Calculated properties

Q: What does DFT-r2SCAN give for CrHfN2 in I41/amd?
A: The mean Bader effective charge QB of Cr is 1.42 e, the mean Bader effective charge QB of Hf is 2.24 e and the mean Bader effective charge QB of N is -1.83 e.

Task: estimate the DFT-r2SCAN result for K₂UPuN₄ in P2/m, monoclinic.
Answer: mean Bader effective charge QB of K 0.77 e, mean Bader effective charge QB of U 2.46 e, mean Bader effective charge QB of Pu 2.05 e and mean Bader effective charge QB of N -1.51 e

Q: What does DFT-r2SCAN give for CrB-type tantalum monoboride?
A: The mean Bader effective charge QB of Ta is 1.14 e and the mean Bader effective charge QB of B is -1.14 e.

Task: estimate the DFT-r2SCAN result for BaIr(PO₄)₂ in C2/m, monoclinic.
Answer: mean Bader effective charge QB of Ba 1.72 e, mean Bader effective charge QB of Ir 1.97 e, mean Bader effective charge QB of P 3.86 e and mean Bader effective charge QB of O -1.43 e

Q: What does r2SCAN+rVV10 give for Sn₂(OH)₂Cl₆·5H₂O in C2/c, monoclinic?
A: The mean Bader effective charge QB of Sn is 2.38 e, the mean Bader effective charge QB of O is -1.26 e, the mean Bader effective charge QB of H is 0.64 e and the mean Bader effective charge QB of Cl is -0.61 e.

Task: estimate the r2SCAN+rVV10 result for Cs₃Lu₂Cl₉ in R-3c, rhombohedral.
Answer: mean Bader effective charge QB of Cs 0.88 e, mean Bader effective charge QB of Lu 2.10 e and mean Bader effective charge QB of Cl -0.76 e

Q: What does r2SCAN+rVV10 give for C₂₀H₂₆N₄O₆ in P-1, triclinic?
A: The mean Bader effective charge QB of C is 0.43 e, the mean Bader effective charge QB of H is 0.16 e, the mean Bader effective charge QB of O is -1.25 e and the mean Bader effective charge QB of N is -1.34 e.

Q: What does DFT-r2SCAN give for YbFeB₄ in Pbam, orthorhombic?
A: The mean Bader effective charge QB of Yb is 1.52 e, the mean Bader effective charge QB of Fe is 0.49 e and the mean Bader effective charge QB of B is -0.50 e.

Q: What does DFT-r2SCAN give for Ba2PdAu in P4/mmm?
A: The mean Bader effective charge QB of Ba is 1.20 e, the mean Bader effective charge QB of Pd is -1.25 e and the mean Bader effective charge QB of Au is -1.15 e.

Task: estimate the DFT-r2SCAN result for Sr₃Ce₂PaN₆ in C2/m, monoclinic.
Answer: mean Bader effective charge QB of Sr 1.43 e, mean Bader effective charge QB of Ce 1.93 e, mean Bader effective charge QB of Pa 2.47 e and mean Bader effective charge QB of N -1.77 e

Task: estimate the DFT-r2SCAN result for DyCu₂Si₂ in I4/mmm, tetragonal.
Answer: mean Bader effective charge QB of Dy 1.60 e, mean Bader effective charge QB of Cu -0.32 e and mean Bader effective charge QB of Si -0.48 e

Q: What does DFT-r2SCAN give for Sm₂(CN₂)₃ in C2/m, monoclinic?
A: The mean Bader effective charge QB of Sm is 2.20 e, the mean Bader effective charge QB of C is 1.78 e and the mean Bader effective charge QB of N is -1.62 e.

Q: What does DFT-r2SCAN give for Zr₈FeGa₂ in C2/m, monoclinic?
A: The mean Bader effective charge QB of Zr is 0.70 e, the mean Bader effective charge QB of Fe is -2.14 e and the mean Bader effective charge QB of Ga is -1.75 e.

Q: What does r2SCAN+U give for CaV₄O₉ in P4/n, tetragonal?
A: The mean Bader effective charge QB of Ca is 1.66 e, the mean Bader effective charge QB of V is 2.11 e and the mean Bader effective charge QB of O is -1.12 e.

Q: What does DFT-r2SCAN give for YSc₃Al₈ in P3m1, trigonal?
A: The mean Bader effective charge QB of Y is 1.37 e, the mean Bader effective charge QB of Sc is 1.36 e and the mean Bader effective charge QB of Al is -0.68 e.

Q: What does DFT-r2SCAN give for BaSrLaBiO₆ in Pc, monoclinic?
A: The mean Bader effective charge QB of Ba is 1.58 e, the mean Bader effective charge QB of Sr is 1.59 e, the mean Bader effective charge QB of La is 2.15 e, the mean Bader effective charge QB of Bi is 2.55 e and the mean Bader effective charge QB of O is -1.31 e.

Q: What does DFT-r2SCAN give for Y₆AgAl₂ in Immm, orthorhombic?
A: The mean Bader effective charge QB of Y is 1.09 e, the mean Bader effective charge QB of Ag is -2.45 e and the mean Bader effective charge QB of Al is -2.03 e.

Task: estimate the DFT-r2SCAN result for Cu₅Au₂Zn in I4/mmm, tetragonal.
Answer: mean Bader effective charge QB of Cu 0.12 e, mean Bader effective charge QB of Au -0.45 e and mean Bader effective charge QB of Zn 0.29 e

Task: estimate the r2SCAN+rVV10 result for C₆H₂N₁₀O₁₀ in P2₁/c, monoclinic.
Answer: mean Bader effective charge QB of C 0.74 e, mean Bader effective charge QB of H 0.21 e, mean Bader effective charge QB of O -0.41 e and mean Bader effective charge QB of N -0.08 e

Task: estimate the r2SCAN+rVV10 result for Y₂Sc₂BiSb in I4mm, tetragonal.
Answer: mean Bader effective charge QB of Y 1.45 e, mean Bader effective charge QB of Sc 0.79 e, mean Bader effective charge QB of Bi -2.18 e and mean Bader effective charge QB of Sb -2.30 e

Q: What does DFT-r2SCAN give for Mg₂CuAg in Fm-3m, cubic?
A: The mean Bader effective charge QB of Mg is 1.55 e, the mean Bader effective charge QB of Cu is -1.37 e and the mean Bader effective charge QB of Ag is -1.74 e.

Q: What does DFT-r2SCAN give for La₂Ru₄IrB₄ in Fmmm, orthorhombic?
A: The mean Bader effective charge QB of La is 1.54 e, the mean Bader effective charge QB of Ru is -0.31 e, the mean Bader effective charge QB of Ir is -0.80 e and the mean Bader effective charge QB of B is -0.26 e.

Task: estimate the DFT-r2SCAN result for Ti₃V₂Ga₃ in Immm, orthorhombic.
Answer: mean Bader effective charge QB of Ti 1.01 e, mean Bader effective charge QB of V 0.21 e and mean Bader effective charge QB of Ga -1.15 e

Q: What does DFT-r2SCAN give for V₆P₂N in C2/m, monoclinic?
A: The mean Bader effective charge QB of V is 0.83 e, the mean Bader effective charge QB of P is -1.64 e and the mean Bader effective charge QB of N is -1.70 e.

Task: estimate the DFT-r2SCAN result for K2Pt(CN)4 in Pccn.
Answer: mean Bader effective charge QB of K 0.89 e, mean Bader effective charge QB of Pt 0.64 e, mean Bader effective charge QB of C 0.86 e and mean Bader effective charge QB of N -1.47 e

Q: What does DFT-r2SCAN give for Au₂AgSn in Pmmn, orthorhombic?
A: The mean Bader effective charge QB of Au is -0.44 e, the mean Bader effective charge QB of Ag is 0.17 e and the mean Bader effective charge QB of Sn is 0.70 e.

Q: What does DFT-r2SCAN give for Y₂ScCu₃Ga₄ in P-4m2, tetragonal?
A: The mean Bader effective charge QB of Y is 1.69 e, the mean Bader effective charge QB of Sc is 1.47 e, the mean Bader effective charge QB of Cu is -0.76 e and the mean Bader effective charge QB of Ga is -0.64 e.

Task: estimate the DFT-r2SCAN result for In₁₁Sb₃O₂₄ in P1, triclinic.
Answer: mean Bader effective charge QB of In 2.00 e, mean Bader effective charge QB of Sb 3.04 e and mean Bader effective charge QB of O -1.30 e

Task: estimate the r2SCAN+U result for VAsO₂ in C2/m, monoclinic.
Answer: mean Bader effective charge QB of V 1.92 e, mean Bader effective charge QB of As 0.63 e and mean Bader effective charge QB of O -1.27 e

Task: estimate the DFT-r2SCAN result for Nd3AlC in Pm-3m.
Answer: mean Bader effective charge QB of Nd 1.32 e, mean Bader effective charge QB of Al -1.95 e and mean Bader effective charge QB of C -2.03 e

Q: What does r2SCAN+rVV10 give for Cs2KPBr6 in P21/c?
A: The mean Bader effective charge QB of Cs is 0.87 e, the mean Bader effective charge QB of K is 0.82 e, the mean Bader effective charge QB of P is 0.92 e and the mean Bader effective charge QB of Br is -0.58 e.

Task: estimate the r2SCAN+rVV10 result for CsErCdTe₃ in Cmcm, orthorhombic.
Answer: mean Bader effective charge QB of Cs 0.78 e, mean Bader effective charge QB of Er 1.81 e, mean Bader effective charge QB of Cd 0.48 e and mean Bader effective charge QB of Te -1.02 e